crystal; space group; case; theory; remark; result
niobium pentachloride; #194; -; LDA; -; hole mass (harmonic mean over directions) 0.986 m_e
CsCoS2; #160; -; r2SCAN+rVV10; -; hole mass (harmonic mean over directions) 1.945 m_e
LiAg2InCl6; R3; -; WC; -; hole mass (harmonic mean over directions) 3.167 m_e
selenium monosulfide; #1; pressure: 6 GPa; r2SCAN+D4; doubtful; hole mass (harmonic mean over directions) 0.302 m_e
CaPb2Te3; Immm; +1% uniaxial strain along [010], other dimensions held; r²SCAN; -; "hole mass (harmonic mean over directions) 0.185 m_e; energy relative to the unstrained cell 1.052 meV/atom; uniaxial stress, positive in tension 0.997 GPa"
In2GaBNP3; P1; +2% biaxial strain in the (010) plane, other dimensions held; r²SCAN; -; "hole mass (harmonic mean over directions) 0.163 m_e; energy relative to the unstrained cell 10.36 meV/atom; mean in-plane stress, positive in tension 4.662 GPa"
Cs2N3Br; #127; -; LDA; doubtful; hole mass (harmonic mean over directions) 4.190 m_e
Ga7AlS8; P3m1; -; rSCAN; -; hole mass (harmonic mean over directions) 0.609 m_e
silica; #4; -; GGA-PBEsol; doubtful; hole mass (harmonic mean over directions) 2.357 m_e
C16H12N2O8PtS4; #2; -; HISS+SOC; doubtful; hole mass (harmonic mean over directions) 8.362 m_e
MgCdZnSe3; #186; -; GGA-PBEsol; -; "hole mass (harmonic mean over directions) 0.314 m_e; median energy of the optical transitions 5.140 eV"
NaGaW2O8; #164; -; r²SCAN; doubtful; hole mass (harmonic mean over directions) 2.736 m_e
rubidium tetrachloroaurate; #14; constrained to the KAuCl4 lattice; optB88-vdW; doubtful; hole mass (harmonic mean over directions) 2.699 m_e
LiFeBr2I2; #5; -; GGA-PBEsol; doubtful; hole mass (harmonic mean over directions) 1.539 m_e
SrCaS4; #12; -; TASK; -; hole mass (harmonic mean over directions) 0.574 m_e
Al6BAs7; #160; constrained to the Al6BP7 lattice; GGA-PBEsol; -; hole mass (harmonic mean over directions) 0.262 m_e
Al8PAs3Sb4; C2; +1.5% uniaxial strain along [010]; GGA-PBEsol; -; hole mass (harmonic mean over directions) 0.215 m_e
FeN3O3Br; P63mc; -; r2SCAN+D3(BJ); doubtful; hole mass (harmonic mean over directions) 4.083 m_e
Cs2TaSBr5; I4mm; -; HSE; doubtful; hole mass (harmonic mean over directions) 1.718 m_e
Hf2ZrNi4As4; #121; constrained to the Hf2ZrNi4Sb4 lattice; GGA-PBEsol; -; hole mass (harmonic mean over directions) 0.424 m_e
Mg2TiO4; P-3m1; on the lattice of Mg2SiO4; GGA-PBEsol; -; hole mass (harmonic mean over directions) 2.034 m_e
NaScAg2Cl6; R3; at 6 GPa; LDA; doubtful; hole mass (harmonic mean over directions) 2.439 m_e
C18H16Cl2N4Pd; #2; pressure: 1 GPa; LDA; doubtful; hole mass (harmonic mean over directions) 5.989 m_e
CaBi2HfO6; R3; -; GGA-PBEsol; doubtful; hole mass (harmonic mean over directions) 2.607 m_e
C3H5ClN2S; #14; -; LDA; -; hole mass (harmonic mean over directions) 5.072 m_e
Al2Ge2O7; #15; -; GGA-PBEsol; doubtful; hole mass (harmonic mean over directions) 4.570 m_e
B2PN; #6; -; GFN1-xTB (tight binding); doubtful; hole mass (harmonic mean over directions) 0.497 m_e
InGaO3; #36; under biaxial strain of -1% in the (010) plane; LAK; -; hole mass (harmonic mean over directions) 1.656 m_e
TlVF8; #38; uniaxial [001] strain of +2%; HSE; doubtful; hole mass (harmonic mean over directions) 0.843 m_e
SrB2PtO6; #148; under biaxial strain of -2.4% in the (0001) plane; TASK; -; hole mass (harmonic mean over directions) 2.504 m_e
pyrite-type platinum pernitride; -; uniaxial [001] strain of +1.5%; vdW-DF-cx; doubtful; hole mass (harmonic mean over directions) 0.261 m_e
AlInSi2Te6; #149; -; LDA; doubtful; hole mass (harmonic mean over directions) 0.466 m_e